Calculated properties

bare GaN(10-10), reaction ZnEt2 → ZnEt* + Et* (dissociative adsorption), 0.99 nm² cell / rev-vdW-DF2//r2SCAN+rVV10 (remark: not checked against measurements; crowded by its periodic images) / reactant E$_{ad}$ (negative for exothermic adsorption): -1.24 eV
amorphous GaZnO_x (Ga/Zn = 2/1), Ga atom (neighbours O at 1.81, 1.89, 2.10 and 2.14 Å; H at 1.60 Å; nearest metal Ga at 2.96 Å; 1.6 Å from the defect) at interstitial H (charge -1; as H on metal; nearest metals Ga at 1.6 Å, Zn at 1.8 Å, Ga at 2.9 Å, Ga at 3.2 Å and Zn at 3.2 Å) / r2SCAN (remark: not checked against measurements; a learned potential made the glass; usually not the lowest form at this charge; without the cell's charged background, about 0.2 eV higher per unit of positive charge; with the core hole its sign may differ) / initial-state chemical shift of the Ga 1s binding energy from its mean in the defect-free film: -0.18 eV / Ga 1s binding energy shift without final-state effects, relative to the same atom in the absence of the defect: -0.30 eV
interstitial fluorine in amorphous In$_{2}$O$_{3}$, at a site where it rests at charge -1 as a fluoride ion, with F bonded to In at 2.20 Å, In at 2.27 Å, In at 2.45 Å, In at 2.48 Å, Fermi level at the conduction band minimum, against ½F2 / HISS (remark: a learned potential made the glass; not checked against measurements; one site in one model) / formation energy in charge state -1: -2.99 eV
zinc-blende BP (F-43m), interstitial N, charge -1, no free-carrier scattering, 1e20 defects/cm³ / PBEsol (partly with r2SCAN force constants) + T-matrix and Boltzmann transport (remark: the same calculation in r2SCAN missed its lab check on dopants that give free carriers; from a small supercell, whose images affect the defect strongly; rough, as an atom is too loosely held to be harmonic) / average phonon-defect scattering rate at 1.5 THz due to force-constant changes only: 0.027 ns⁻¹ / average phonon-defect scattering rate at 2 THz due to force-constant changes only: 0.099 ns⁻¹ / average phonon-defect scattering rate at 3 THz due to force-constant changes only: 1.1 ns⁻¹ / average phonon-defect scattering rate at 4 THz due to force-constant changes only: 52 ns⁻¹ / average phonon-defect scattering rate at 6 THz due to force-constant changes only: 46 ns⁻¹ / average phonon-defect scattering rate at 8 THz due to force-constant changes only: 74 ns⁻¹
Ge(111), with one F on each top Ge atom, etch step (*Ge)2GeF2 + Br(g) → (*Ge)GeBrF2 + *Ge• (Br• breaking the Ge-Ge back bond; once the site has reacted with 1 F2), 1.25 nm² cell / r2SCAN+rVV10 (remark: this method missed its lab check on barriers; an adsorbed atom starts beneath the surface; no saddle was found; semilocal DFT tends to lower or remove radicals' barriers) / E$_{a}$ from the initial state of the path: 0.00 eV
monolayer MoS$_{2}$ with a top-layer S vacancy fraction of 1/16, etch step SF4(g) → F (on 3 Mo) + SF3 (near the surface, with no covalent bond to it) (SF4 breaking its S-F bond), lateral cell size: 1.40 nm² / r2SCAN+rVV10 (remark: not checked against measurements; the path was followed in a higher electronic state) / ΔE$_{rxn}$ from isolated reactants to product: -0.77 eV
adsorbed Si$_{2}$H$_{6}$ on the silicon-terminated (10$\bar{1}$2) surface of TaSi$_{2}$ already bearing 7.9 CH$_{3}$O per square nanometer, periodic surface cell of 1.53 square nanometres / r2SCAN+rVV10//rev-vdW-DF2 (remark: the same calculation in rev-vdW-DF2 missed its lab check on clean surfaces; the surface itself rearranges; the layer rearranges into a lower form than its reference; an adsorbed state may be short-lived; it may split as it lands; an adsorbate has partly split; the layer has a lower arrangement that the search missed; the search may have missed a lower arrangement of the layer; may include a further rebuilding of the surface; it binds differently on the clean surface) / adsorption energy penalty vs. the clean surface (positive = weaker binding): 1.30 eV
monoclinic HfO$_{2}$ (P2$_{1}$/c, #14), C$_{O}$–Nb$_{Hf}$ center, charge -1, on the O site with 4 Hf at 2.14 to 2.25 Å, atom: Nb with 1 C at 1.92 Å and 6 O at 2.03 to 2.28 Å, part of the defect / r2SCAN ΔSCF (remark: such values missed their lab check, which had only other elements) / ΔE$_{B}$(Nb 3d) relative to Nb_Hf (q = +1): -2.38 eV / initial-state contribution to the Nb 3d core-level shift relative to substitutional Nb on the Hf site in charge state +1: -2.10 eV / final-state relaxation contribution to the Nb 3d BE shift (reference: Nb on the Hf sublattice at charge +1): -0.28 eV